Simulation summary

Pt5Au (P4/mmm)
functional: HSE06 hybrid DFT
average volume per atom: 16 A^3/atom

Ba3Ti2O6 (I4/mmm)
functional: MS-B86bl
average DOS within approximately ±0.4 eV of the Fermi level: 0.368 states/eV per atom

monochlorogermane (Cmc2_1), at 3 GPa
functional: r2SCAN+D3(BJ)
average volume per atom: 13 A^3/atom

LiSiNO (Pmmn)
functional: GGA-PBEsol
Voigt–Reuss–Hill shear modulus: 149.9 GPa
Young's modulus E in the Hill approximation: 348.2 GPa
Poisson's ratio from the Hill-averaged bulk and shear moduli: 0.162
longitudinal sound velocity vl (polycrystalline): 10.19 km s⁻¹
polycrystalline transverse sound velocity: 6.474 km s⁻¹

LaMnCoGe2 (I-4m2)
functional: r2SCAN meta-GGA
remark: doubtful
calculated density: 7.154 g cm⁻³
mean NN distance: 2.624 Å
average distance between Mn and its 4 nearest neighbours: 2.469 Å
average distance between Co and its 4 nearest neighbours: 2.469 Å

In4NP2As (R3m), at 2 GPa
functional: r2SCAN meta-GGA
average DOS within approximately ±0.2 eV of the Fermi level: 0.063 states/eV per atom

Mg2ZnO3 (Pmmm)
functional: HSE06 hybrid DFT
calculated min. direct gap: 4.507 eV

Co2Zn2Si (P-3m1)
functional: HISS
single-crystal elastic constant C33: 269.2 GPa
single-crystal elastic constant C44: 64.85 GPa
Poisson's ratio from the Hill-averaged bulk and shear moduli: 0.327
longitudinal sound velocity vl (polycrystalline): 5.840 km s⁻¹
polycrystalline transverse sound velocity: 2.961 km s⁻¹
Debye characteristic temperature from elastic data: 426.0 K

RhIn2 (Fm-3m)
functional: HSE06 hybrid DFT
remark: without LO-TO splitting
highest Γ-point phonon frequency: 163 cm-1

Ba2Pd3P (Pmm2)
functional: GGA-PBEsol
heat of formation: -0.7 eV per atom

TiAu5 (Cmmm)
functional: SevenNet-l3i5 (machine-learned potential)
remark: doubtful: it relaxed to a cell whose proportions differ from the given one's by over 8%
average volume per atom: 18 A^3/atom

In4As3Sb (R3m), biaxially strained by -1.5% in the (0001) plane
functional: GFN1-xTB (tight binding)
remark: without LO-TO splitting
highest Γ-point phonon frequency: 233 cm-1

Ag2HgSiSe4 (Pmn21)
functional: r2SCAN meta-GGA
maximum phonon frequency at Γ (simulation cell): 417.1 cm-1

Ti3Au (P4/mmm)
functional: WC
remark: doubtful: it includes the strain energy of another functional's geometry
heat of formation: -0.3 eV per atom

Sr2ZnAsBi (Cmc2_1)
functional: r2SCAN meta-GGA
heat of formation: -1.0 eV per atom

Gd3C (Immm)
functional: r2SCAN meta-GGA
average DOS within approximately ±0.2 eV of the Fermi level: 0.760 states/eV per atom
⟨vF⟩: 3.279 10⁵ m/s
spin polarization ratio near the Fermi energy: 19.33 %
Voigt–Reuss–Hill shear modulus: 16.04 GPa
Young's modulus E in the Hill approximation: 43.67 GPa
max. atomic spin moment ms: 7.268 μB

gallium sesquioxide (Pnma)
functional: r2SCAN+D3(BJ)-ATM
one-third of the trace of the high-frequency dielectric tensor: 3.550
n_avg (long-wavelength limit, mean over directions): 1.884
measured: Ga2O3 (β, C2/m): electronic permittivity = 3.53, refractive index = 1.89

PrCoCuB2 (F222)
functional: PBEsol+SOC
average DOS within approximately ±0.4 eV of the Fermi level: 1.642 states/eV per atom
max. atomic spin moment ms: 1.809 μB
maximum magnitude of the site-projected orbital moment: 1.515 μB

V5Ni (P2/m), biaxially strained by +1.5% in the (001) plane
functional: HISS
average DOS within approximately ±0.2 eV of the Fermi level: 0.762 states/eV per atom

Cs2WO2F4 (C2/m)
functional: r2SCAN+D3(BJ)-ATM
static relative permittivity: 11

PbFCl-type SrFBr
functional: HSE06 hybrid DFT
calculated band-gap energy: 6.4 eV

LaInGa (P3m1)
functional: GGA-PBEsol
heat of formation: -0.6 eV per atom

Na2Rh (Fm-3m)
functional: r2SCAN+SOC
calculated band-gap energy: 0.0 eV

BaAu2ZnGa (I-4m2)
functional: r2SCAN meta-GGA
average volume per atom: 23 A^3/atom